DFT results

Compound, Space group, System, Method, Remark, A_iso(¹⁷⁷Hf) [MHz], Axial part (A∥ − A_iso)/2 of the ¹⁷⁷Hf hyperfine tensor [MHz]
monoclinic HfO2, P21/c, "Ca on Hf's site next to Sn on Hf's site, charge -1, spin 1/2, about C1 symmetry, nucleus: Hf with 7 O at 2.03 to 2.28 Å, 3.84 Å from the atom with the most spin", r²SCAN on HSE06 geometries, this charge is never the stable one; the isotropic part lacks core polarization, -5.70, 1.78
ordered Hf0.5Zr0.5O2, "Pc, monoclinic", "fluorine–aluminum complex (F_O–Al_Hf), polar orthorhombic phase, Hf and Zr in alternate (001) planes, charge -1, spin 1/2, on the O site with 2 Hf and 1 Zr at a mean 2.11 Å, about C1 symmetry, nucleus: Hf with 7 O at 2.06 to 2.33 Å, 3.26 Å from the atom with the most spin", r²SCAN on HSE06 geometries, hardly checked against measurements for such a metal; the isotropic part lacks core polarization, -14.2, 1.82
zircon-type hafnium(IV) silicate, -, "nitrogen–nitrogen complex (N_O–N_O), charge +1, spin 1/2, about C1 symmetry, nucleus: Hf with 6 O at 2.04 to 2.40 Å and 2 N at 2.14 to 2.25 Å, 2.14 Å from the atom with the most spin", DD-PBE0 on HSE06 geometries, "a lower, rearranged state exists; the isotropic part lacks core polarization", -13.5, 2.39
beta-gallia, "C2/m, monoclinic", "vacancy–hafnium complex (v_Ga–Hf_Ga), charge -1, spin 1/2, on the Ga site with 4 O at a mean 1.84 Å and the Ga site with 4 O at a mean 1.84 Å, about Cs symmetry, nucleus: Hf with 6 O at 2.04 to 2.08 Å, part of the defect, 3.74 Å from the atom with the most spin", DD-PBE0 on HSE06 geometries, this charge is never the stable one; the isotropic part lacks core polarization, -0.38, 0.06
AlN (aluminium nitride), -, "hafnium–hafnium complex (Hf_Al–Hf_Al), charge +1, spin 1/2, about Cs symmetry, nucleus: Hf with 4 N at 2.03 to 2.08 Å, part of the defect and with the most spin, mean of 2 alike", DD-PBE0 on HSE06 geometries, "hardly checked against measurements for such a metal; the orbital term is left out, and may be large; the isotropic part lacks core polarization", 45.6, 25.0
alpha-Al2O3, R-3c, "Hf on Al's site next to Mg on Al's site, charge -1, spin 1/2, about C3 symmetry, nucleus: Hf with 6 O at 2.05 to 2.14 Å, part of the defect and with the most spin", DD-PBE0 on HSE06 geometries, "hardly checked against measurements for such a metal; the orbital term is left out, and may be large; the isotropic part lacks core polarization", 41.6, 16.4
alpha-quartz germanium oxide, "P3_121, trigonal", "silicon–hafnium complex (Si_Ge–Hf_Ge), charge +1, spin 1/2, about C1 symmetry, nucleus: Hf with 4 O at 1.90 to 2.10 Å, part of the defect, 2.1 Å from the atom with the most spin", PBEsol on HSE06 geometries, "HSE06, which gave the structure, may spread the hole too far; the isotropic part lacks core polarization", -17.7, 0.48
cubic yttrium(III) oxide, "Ia-3, cubic", "hydrogen–hafnium complex (H_i–Hf_Y), charge -1, spin 1/2, on the Y site with 6 O at a mean 2.28 Å, about C1 symmetry, nucleus: Hf with 6 O at 2.06 to 2.14 Å, part of the defect, 3.52 Å from the atom with the most spin", r²SCAN on HSE06 geometries, hardly checked against measurements for such a metal; the isotropic part lacks core polarization, 14.9, 0.21